Task: estimate the HSE06 (partly with r2SCAN force constants) + T-matrix and Boltzmann transport result for a substitutional P impurity at the Ga site in α-gallium nitride (charge +2, no free-carrier scattering, 1e20 defects/cm³, averaged over directions) (remark: the same calculation in r2SCAN missed its lab check on dopants that give free carriers).
Answer: lattice thermal conductivity at 300 K (with only the defect's mass change) 184 W/(m K)